DFT results

| Crystal | Case | Functional | Molybdenum height increase Δh at 13.78 fs [Å] | Molybdenum height increase Δh at 25.75 fs [Å] | Molybdenum height increase Δh at 41.68 fs [Å] | Molybdenum height increase Δh at 59.28 fs [Å] | Molybdenum height increase Δh at 77.28 fs [Å] | Molybdenum height increase Δh at 98.28 fs [Å] |
|---|---|---|---|---|---|---|---|---|
| Mo(110), with half a layer of O in threefold hollows (2×1) | recoil ejection of Mo from the surface, kick along the outward normal to the Mo atom, which has 10 Mo-Mo and 1 Mo-O bonds to the surface and lies 1.20 Å below the highest atom, 1.12 nm² cell at 0 K, one trajectory after a recoil of 9.246 eV | r2SCAN molecular dynamics | 0.58 | 1.02 | 1.55 | 2.08 | 2.57 | 3.06 |